orthorhombic GaB₂P₃(100) surface (space group Imm2, #44), 10.1 Å film
functional: r²SCAN+SOC
remark: doubtful: it includes the strain energy of another functional's geometry
surface energy: 1.18 J/m²

tetragonal RuNi₄Ga₅(110) surface (space group P4/mmm, #123), 8.3 Å film
functional: hybrid DFT (HSE06)
remark: doubtful: it includes the strain energy of another functional's geometry
surface energy: 1.38 J/m²

tetragonal Sc₂Zr₂Ag(110) surface (space group I4/mmm, #139), 4.5 Å film
functional: DFT (r2SCAN)
surface energy: 1.25 J/m²

PbSnS2 (space group P-3m1), (10-10) surface, 4.7 Å film
functional: r²SCAN+rVV10+SOC
remark: doubtful: it includes the strain energy of another functional's geometry
surface energy: 0.31 J/m²

cubic Fr₂WBr₆(111) surface (space group Fm-3m, #225), 18.5 Å film
functional: DFT (r2SCAN)
surface energy: 0.09 J/m²

cubic Ba₂AuCu(110) surface (space group Fm-3m, #225), 11.0 Å film
functional: HSE12s
remark: doubtful: it includes the strain energy of another functional's geometry
surface energy: 0.41 J/m²

tetragonal Sc₃GeN(100) surface (space group P4/mbm, #127), 9.1 Å film
functional: DFT (r2SCAN)
surface energy: 1.42 J/m²

rhombohedral PdGaO₂(11-20) surface (space group R-3m, #166), 4.4 Å film
functional: SevenNet-0 (machine-learned potential)
surface energy: 0.92 J/m²

Ti5Ge (space group Cmmm), (100) surface, 7.8 Å film
functional: DFT-LDA
remark: doubtful: it includes the strain energy of another functional's geometry
surface energy: 1.97 J/m²

tetragonal Pt₈Ni(100) surface (space group I4/mmm, #139), 12.3 Å film
functional: DFT (PBEsol)
surface energy: 2.41 J/m²

orthorhombic FeCo₂Al₈(001) surface (space group Immm, #71), 10.6 Å film
functional: MACE-MPA-0 (machine-learned potential)
remark: not the ground state
surface energy: 1.69 J/m²

orthorhombic TiIr₂(010) surface (space group Cmmm, #65), 11.8 Å film
functional: DFT (r2SCAN)
surface energy: 3.13 J/m²